Compound & Space group & System & Theory & Mean atomic volume [A^3/atom] \\
\hline
MgSc2Ir & P4/mmm & -0.5% biaxial strain in the (110) plane & PET-OMAD-S (machine-learned potential) & 19.6 \\
Ge$_{5}$SiC$_{4}$ & Imm2, #44 & - & r²SCAN & 13.9 \\